DFT (r2SCAN) run on In₅Ir₂Sr (Immm, #71) finished: mean Bader charge (Sr) = 1.43 e, mean Bader charge (Ir) = -1.42 e, mean Bader charge (In) = 0.28 e